Computed values

1. monoclinic HfO2 [P21/c], S on O's site next to S on O's site, charge -1, spin 1/2, on the O site with 3 Hf at a mean 2.08 Å and the O site with 3 Hf at a mean 2.08 Å, about C1 symmetry, nucleus: S with 4 Hf at 2.43 to 2.89 Å and 4 O at 2.65 to 2.74 Å, part of the defect, 2.45 Å from the atom with the most spin: DD-PBE0 on HSE06 geometries (remark: the sign means little, as η is near 1) quadrupole coupling constant (QCC) eQV_zz/h for sulfur-33 8.34 MHz